| crystal | symmetry | method | remark | result |
|---|---|---|---|---|
| BCo2Ga2La | P4/mmm | PBEsol | - | near-Fermi-level density of states (DOS, window half-width ≈ 0.2 eV) 0.563 states/eV per atom; spin polarization P close to the Fermi level 24.97 %; largest atomic spin magnetic moment 0.647 Bohr magnetons |
| N2PSeTi4 | P-6m2 | HSE06 | doubtful: it includes the strain energy of another functional's geometry | E_f -1.50 eV atom⁻¹ |